With DFT (PBEsol), we obtain for beta-CoAl an electronic DOS in a window of about ±0.4 eV centered on the Fermi energy of 0.508 states/eV per atom.
Calculations on a neutral vacancy on the In sublattice in In3Sn [#221] (32-atom cell, In-rich) with DFT (PBEsol) (remark: doubtful) yield a defect formation enthalpy ΔHf of 0.33 eV.
Calculations on YScAl4N6 [#6] with PET-MAD-S 1.6 (machine-learned potential) yield a bulk elastic modulus of 140 GPa.
Calculations on neutral antisite Zn on the Cr sublattice in ZnB2CrO6 [#148] (40-atom cell) with DFT (r2SCAN) yield a mean radial displacement of the defect's first coordination shell (positive outward) of 0.124 angstrom and a largest displacement magnitude among host-lattice atoms of 0.139 angstrom.
With hybrid DFT (HSE06), we obtain for Cl substituting for O in Ca4Bi2O [I4/mmm] (1 in 5) a calculated widest gap in the density of states around EF of 1.518 eV and a calculated energy gap between occupied and unoccupied states of 0.000 eV.
With DFT (LDA), we obtain for Ta2ZnBrCl5 [Cm] (remark: doubtful: the average over energy may be far from the value at the Fermi level itself, and can even change the other way) an electronic DOS in a window of about ±0.4 eV centered on the Fermi energy of 0.253 states/eV per atom.
With optPBE-vdW, we obtain for the (100) face of PtNiGa [#12] (12.0 Å film) an electron work function of 4.97 eV.
With DFT (r2SCAN), we obtain for a Co dopant on a Mn site (next to 10 Ir and 2 Mn) in Mn3Ir5 [#65] (1 in 12) a ΔE_sub of 1.16 eV.
With DFT (r2SCAN), we obtain for a Cu dopant on a Ni site (11-fold site) in MnNi5P [#123] (1 in 20) a lattice constant a of 3.573 angstrom, a c-axis lattice parameter of 6.263 angstrom, a ⟨dNN⟩ (dopant site, 2-fold coordination) of 2.302 angstrom and a relative variation of the volume per atom of 0.638 %.
Calculations on Mg2La3In4 [#12] with SG4 yield an electronic DOS in a window of about ±0.2 eV centered on the Fermi energy of 0.647 states/eV per atom.
Calculations on a (101) film of Pt4Ag (about 10 Å thick ({531} on the underlying cubic axes)) with DFT (r2SCAN) yield an electron work function of 5.16 eV.
Calculations on the neutral Li interstitial in TaNbSi3C5 [#156] (40-atom cell, from the pure elements) with hybrid DFT (HSE06) (remark: doubtful: it includes the strain energy of another functional's geometry) yield a defect formation enthalpy ΔHf of 0.58 eV.
Calculations on the (110) face of Na5H4F [#12] (9.5 Å film) with r2SCAN+D3(BJ)-ATM yield a surface energy of 0.77 J/m2.
With HSE06+D3(BJ), we obtain for a two-dimensional (2D) nanosheet of Nb3SBr7 [#156] (1 layer) (remark: doubtful) an IP of 6.55 eV.
With hybrid DFT (HSE06), we obtain for a Cd dopant on a Ti site in Ti2Pd3 [#12] (1 in 12) (remark: doubtful) a ΔE_sub of 0.36 eV.
With DFT (PBEsol), we obtain for the (010) face of NbW2Mo [#71] (6.7 Å film) an electronic DOS in a window of about ±0.2 eV centered on the Fermi energy of 1.006 states/eV per atom.
Calculations on the (10-10) face of YCuPb [#186] (7.9 Å film) with hybrid DFT (HSE06) yield an electronic DOS in a window of about ±0.2 eV centered on the Fermi energy of 0.392 states/eV per atom.
Calculations on a thin film exposing the (100) face of Cr4Ru (about 10 Å thick ({210} on the underlying cubic axes)) with BEEF-vdW yield an electron work function of 4.46 eV.
Calculations on a neutral Al vacancy in Ti2Al [P-62m] (36-atom cell) with DFT (r2SCAN) yield an electronic DOS in a window of about ±0.4 eV centered on the Fermi energy of 0.853 states/eV per atom.
With DFT (PBEsol), we obtain for a Ta dopant on a Mo site (site 1 of 2) in beta-Gd2Mo3O12 [#113] (1 in 6) a ΔE_sub of 0.43 eV.
Calculations on a Sn dopant on a Ca site in CaGeO3 perovskite [#62] (1 in 8) with DFT (r2SCAN) yield a ΔE_sub of 5.99 eV.
With hybrid DFT (HSE06), we obtain for Si substituting for Ge in PdGeS3 [C2/m] (1 in 6) (remark: doubtful: it includes the strain energy of another functional's geometry) a ΔE_sub of -0.98 eV.
With DFT (r2SCAN), we obtain for a neutral Ge vacancy in a sheet of GeTe (36-atom cell) a geometric thickness (center to center of the outermost atoms) of 4.926 angstrom, a mean radial displacement of the defect's first coordination shell (positive outward) of -0.016 angstrom and a largest displacement magnitude among host-lattice atoms of 0.108 angstrom.
Calculations on neutral interstitial Nb in LiBa5Nb4O15 [#166] (25-atom cell) with DFT (r2SCAN) yield an electronic DOS in a window of about ±0.4 eV centered on the Fermi energy of 0.281 states/eV per atom.